Simulation summary

the gas-phase ligand exchange Sn(CH3)4 + GeH4 → SnH(CH3)3 + GeH3CH3 by ωB97M-V//ωB97X-D3(BJ) (remark: not checked against measurements) → reaction enthalpy at 298 K -2.5 kJ/mol, Gibbs energy of reaction at 100 °C and 1 bar -10.3 kJ/mol, Gibbs energy of reaction at 200 °C and 1 bar -12.8 kJ/mol, Gibbs energy of reaction at 300 °C and 1 bar -15.3 kJ/mol, Gibbs energy of reaction at 400 °C and 1 bar -17.8 kJ/mol
gas-phase reaction CH2CCHNH2 → CHCCHNH2 + H by optB88-vdW//PBE0-D3(BJ) (remark: not checked against measurements) → reaction enthalpy at 298 K 351.5 kJ/mol
metathesis reaction GaHF<sub>2</sub> + BH<sub>3</sub> → GaH<sub>2</sub>F + BH<sub>2</sub>F in the gas phase by PBE0-D3(BJ)//ωB97X-D3(BJ) (remark: not checked against measurements) → reaction enthalpy at 298 K -64.5 kJ/mol
gas-phase ligand transfer Pt(CH<sub>3</sub>)<sub>2</sub>(1,5-cod) + TiCl<sub>4</sub> → Pt(CH<sub>3</sub>)(1,5-cod)Cl + Ti(CH<sub>3</sub>)Cl<sub>3</sub>, cod: 1,5-cyclooctadiene by PBE0-D3(BJ)//ωB97X-D3(BJ) (remark: not checked against measurements) → reaction enthalpy at 298 K 33.0 kJ/mol
metathesis reaction MoHF<sub>5</sub> + BH<sub>3</sub> → MoH<sub>2</sub>F<sub>4</sub> + BH<sub>2</sub>F in the gas phase by PW6B95-D3(BJ)//ωB97X-D3(BJ) (remark: not checked against measurements; a species has a lower, rearranged form) → reaction enthalpy at 298 K -99.9 kJ/mol
gas-phase oxidative addition Ir(EtCp) + GeH4 → IrH(EtCp)(GeH3) by PBE0-D3(BJ)//ωB97X-D3(BJ) (remark: the same calculation in ωB97M-V missed its lab check on transition metals' reaction enthalpies; strong spin-orbit coupling is left out) → reaction enthalpy at 298 K -309.6 kJ/mol
metathesis reaction Ga(C<sub>2</sub>H<sub>5</sub>)<sub>3</sub> + Ga(CH<sub>3</sub>)<sub>3</sub> → Ga(C<sub>2</sub>H<sub>5</sub>)<sub>2</sub>(CH<sub>3</sub>) + Ga(C<sub>2</sub>H<sub>5</sub>)(CH<sub>3</sub>)<sub>2</sub> in the gas phase by CCSD(T)//ωB97X-D3(BJ) (remark: not checked against measurements) → reaction enthalpy at 298 K -0.4 kJ/mol
gas-phase reaction CH3CH2NH2 → C2H4 + NH3 by rev-vdW-DF2//PBE0-D3(BJ) → reaction enthalpy at 298 K 61.7 kJ/mol
metathesis reaction PtHF<sub>5</sub> + AlH<sub>3</sub> → PtH<sub>2</sub>F<sub>4</sub> + AlH<sub>2</sub>F in the gas phase by r2SCAN-D4//ωB97X-D3(BJ) (remark: not checked against measurements; a species has a lower, rearranged form; strong spin-orbit coupling is left out) → reaction enthalpy at 298 K -539.6 kJ/mol
gas-phase conversion of SiH<sub>2</sub>I<sub>2</sub> to SiHI<sub>2</sub>SiCl<sub>3</sub> via silylation by Si<sub>2</sub>Cl<sub>6</sub> with release of SiHCl<sub>3</sub> by PW6B95-D3(BJ)//ωB97X-D3(BJ) (remark: not checked against measurements) → reaction enthalpy at 298 K -11.8 kJ/mol
homogeneous gas-phase protolytic reaction between SiCl(CH<sub>3</sub>)<sub>3</sub> and CH<sub>3</sub>SH producing SiCl(CH<sub>3</sub>)<sub>2</sub>(SCH<sub>3</sub>) and CH<sub>4</sub> by CCSD(T)//ωB97X-D3(BJ) → reaction enthalpy at 298 K -60.2 kJ/mol
gas-phase protolysis Cu(acac)2 + (CH3)3CNH2 → Cu((CH3)3CNH)(acac) + Hacac, Hacac: acetylacetone (enol), acac: acetylacetonate by ωB97M-V//ωB97X-D3(BJ) (remark: this method missed its lab check on transition metals' reaction enthalpies) → reaction enthalpy at 298 K 96.0 kJ/mol, Gibbs energy of reaction at 100 °C and 1 bar 87.2 kJ/mol, Gibbs energy of reaction at 200 °C and 1 bar 85.2 kJ/mol, Gibbs energy of reaction at 300 °C and 1 bar 83.3 kJ/mol, Gibbs energy of reaction at 400 °C and 1 bar 81.5 kJ/mol
gas-phase reaction CpRu(CO)₂Et + CH<sub>3</sub>CH<sub>2</sub>OH → Ru(CH<sub>3</sub>CH<sub>2</sub>O)(C<sub>2</sub>H<sub>5</sub>)(CO)<sub>2</sub> + cyclopentadiene by r2SCAN-D4//ωB97X-D3(BJ) (remark: the same calculation in ωB97M-V missed its lab check on transition metals' reaction enthalpies) → reaction enthalpy at 298 K 139.0 kJ/mol
metathesis reaction RhF<sub>6</sub> + Zn(C<sub>2</sub>H<sub>5</sub>)<sub>2</sub> → Rh(C<sub>2</sub>H<sub>5</sub>)F<sub>5</sub> + Zn(C<sub>2</sub>H<sub>5</sub>)F in the gas phase by ωB97M-V//ωB97X-D3(BJ) (remark: not checked against measurements; a species has a lower, rearranged form; a species is a high-lying quartet, not what would really form) → reaction enthalpy at 298 K -266.1 kJ/mol, Gibbs energy of reaction at 100 °C and 1 bar -278.5 kJ/mol, Gibbs energy of reaction at 200 °C and 1 bar -282.0 kJ/mol, Gibbs energy of reaction at 300 °C and 1 bar -285.6 kJ/mol, Gibbs energy of reaction at 400 °C and 1 bar -289.2 kJ/mol
homogeneous gas-phase protolytic reaction between BI<sub>2</sub>CH<sub>3</sub> and HI producing BI<sub>3</sub> and CH<sub>4</sub> by PBE0-D3(BJ)//ωB97X-D3(BJ) → reaction enthalpy at 298 K -40.2 kJ/mol
metathesis reaction MoH<sub>3</sub>Cl + SiH<sub>4</sub> → MoH<sub>4</sub> + SiH<sub>3</sub>Cl in the gas phase by PW6B95-D3(BJ)//ωB97X-D3(BJ) (remark: not checked against measurements) → reaction enthalpy at 298 K 74.5 kJ/mol